First-principles data

Hf/InSe monolayer with one upper-face Se monovacancy (one Hf atom, no substrate) by rev-vdW-DF2 on r2SCAN+rVV10 geometries (remark: not checked against measurements; may not be converged; the atom pulls one of the sheet's from its place; a trap on the path costs more to leave; the highest hop lies on one face, not in the crossing) -> through-sheet diffusion barrier from above, starting at the landing site 0.29 eV, Ea for penetration of the sheet from below, from the landing site 0.89 eV
one Hf atom on a free-standing 1H-MoS2 monolayer with an S tetravacancy, two adjacent sites vacant in both the top and bottom faces by r2SCAN+rVV10 (remark: not checked against measurements; a trap on the path costs more to leave; leaving the opening costs more) -> energy barrier for passing through the monolayer from the landing site 2.24 eV